Calculated properties

MACE-MPA-0 (machine-learned potential) run on monoclinic LuScMnFe3C4 (space group C2, monoclinic) finished: highest zone-centre vibration of the computed cell = 764.3 cm⁻¹, energy of mixing from LuScMn4C4 and LuScFe4C4 in the F222 structure = 1.508 meV/atom
rev-vdW-DF2 run on orthorhombic SnSiO3 (space group Cmcm, orthorhombic) finished: highest zone-centre vibration of the computed cell = 742.6 cm⁻¹
MACE-MPA-0 (machine-learned potential) run on monoclinic W2Nb2VCr3C6 (space group Pm, monoclinic) finished: highest zone-centre vibration of the computed cell = 590.1 cm⁻¹
PET-MAD-S 1.6 (machine-learned potential) run on tetragonal Zn4Cd3InGa4 (space group I4mm, tetragonal) finished: highest zone-centre vibration of the computed cell = 203.9 cm⁻¹, energy of mixing from ZnInGa and ZnCdGa in the P4/nmm structure = 2.915 meV/atom